Computed values

[harmonic transition-state theory on r2SCAN+rVV10//rev-vdW-DF2] the reaction Mo(NH2)(PF3)5* → Mo(PF3)5* + NH2* on Mo/N-terminated β-Mo2N(001) (remark: the same calculation in rev-vdW-DF2 missed its lab check on barriers; further bonds break past the saddle): log10 of the forward rate constant in s⁻¹ (200 °C) = 7.6, log10 of the forward rate constant in s⁻¹ (300 °C) = 8.5, log10 of the forward rate constant in s⁻¹ (400 °C) = 9.1, log10 of the backward rate constant in s⁻¹ (300 °C, per site at unit coverages) = -4.4